## Ba2N (space group R-3m), r2SCAN structure
r2SCAN + Boltzmann transport with a constant mean free path results
remark: this method missed its lab check; without dispersion, so weakly bound layers or chains may lie too far apart; so anisotropic that a polycrystal's value can lie far from the mean
ordinary weak-field Hall coefficient at 295 K (negative if electron-like) (field along a): -17.5 ×10⁻¹⁰ m³/C
ordinary weak-field Hall coefficient at 295 K (negative if electron-like) (field along c): -3.11 ×10⁻¹⁰ m³/C
ordinary weak-field Hall coefficient at 295 K (negative if electron-like) (averaged over directions): -12.7 ×10⁻¹⁰ m³/C

## Hf2Ni2Sn (space group P4/mbm), r2SCAN structure
HSE06 + Boltzmann transport with a constant relaxation time results
remark: the same calculation in r2SCAN missed its lab check on Hall coefficients for a constant mean free path; so anisotropic that a polycrystal's value can lie far from the mean
ordinary weak-field Hall coefficient at 295 K (negative if electron-like) (field along a): 2.52 ×10⁻¹⁰ m³/C
ordinary weak-field Hall coefficient at 295 K (negative if electron-like) (field along c): 14.4 ×10⁻¹⁰ m³/C
ordinary weak-field Hall coefficient at 295 K (negative if electron-like) (averaged over directions): 6.47 ×10⁻¹⁰ m³/C

## orthorhombic CaPtGa (space group No. 62), crystal structure from r2SCAN, cell edges b, a, c in order of increasing length
r2SCAN + Boltzmann transport with a constant mean free path results
remark: this method missed its lab check; the mean Hall coefficient's sign depends on the scattering that is assumed; the bands' parts of the mean Hall coefficient nearly cancel, so unequal scattering could change even its sign; so anisotropic that a polycrystal's value can lie far from the mean
ordinary weak-field Hall coefficient at 295 K (negative if electron-like) (field along a): 1.31 ×10⁻¹⁰ m³/C
ordinary weak-field Hall coefficient at 295 K (negative if electron-like) (field along b): -2.57 ×10⁻¹⁰ m³/C
ordinary weak-field Hall coefficient at 295 K (negative if electron-like) (field along c): 0.831 ×10⁻¹⁰ m³/C
ordinary weak-field Hall coefficient at 295 K (negative if electron-like) (averaged over directions): -0.145 ×10⁻¹⁰ m³/C

## B20 PdAl, r2SCAN lattice parameters and atomic positions
LAK + Boltzmann transport with a constant relaxation time results
remark: the same calculation in r2SCAN missed its lab check on Hall coefficients for a constant mean free path
ordinary weak-field Hall coefficient at 295 K (negative if electron-like): 2.19 ×10⁻¹⁰ m³/C